* a-In-Zn-O (cation ratio In:Zn = 1:3), In atom (with a share of the trapped electrons; neighbours O at 2.19, 2.22, 2.29 and 2.38 Å; nearest metal Zn at 2.82 Å; 2.88 Å from the defect) at interstitial H (charge -1; as a hydroxyl; nearest metals Zn at 2.4 Å, Zn at 2.7 Å, Zn at 2.7 Å, In at 2.8 Å and In at 2.9 Å): r²SCAN ΔSCF (remark: not checked against measurements; a learned potential made the glass; it may ionize in a larger cell; metals trap two of the electrons, and in HSE06 such forms are almost never as stable as charge +1; includes a lasting rearrangement of the glass; without the cell's charged background, about 0.2 eV higher per unit of positive charge) In 3d chemical shift in binding energy, referenced to the average of all In sites in the defect-free film -0.71 eV
* non-crystalline SiO2 layer over a non-crystalline InGaZnO4 underlayer, In atom (bonded to 5 O at 2.01 to 2.15 Å; 3.8 Å from the defect's centre; 4.8 Å into the amorphous InGaZnO4 from the interface) at interstitial O (charge 0; 3.2 Å into the amorphous InGaZnO4 from the interface) in a stack: PBEsol ΔSCF on HSE06 geometries (remark: atoms' shifts narrowly missed their lab check; one small model of the interface; includes a wider rearrangement of the stack) In 3d binding energy shift relative to the average inside the defect-free amorphous InGaZnO4 -0.10 eV, initial-state contribution to the In 3d core-level shift relative to the mean line position inside defect-free amorphous InGaZnO4 -0.13 eV, final-state term in ΔEB(In 3d), taking the interior mean of the defect-free amorphous InGaZnO4 as zero 0.03 eV